Calculated properties

compound & space group & theory & result \\
\hline
KNa2BS3 & Pmmn & HSE06 & calculated lowest direct bandgap 3.69 eV; calculated E_g^SOC 3.53 eV \\
CuAl5Te8 & C2 & HSE06 & calculated lowest direct bandgap 1.64 eV; calculated E_g^SOC 1.46 eV; calculated minimum direct band gap with spin-orbit coupling 1.46 eV \\
Ra2AmSnO6 & Fm-3m & HSE06 & calculated lowest direct bandgap 2.61 eV \\
SrCaAuBi & F-43m & HSE06 & calculated lowest direct bandgap 0.43 eV; calculated E_g^SOC 0.17 eV; calculated minimum direct band gap with spin-orbit coupling 0.17 eV \\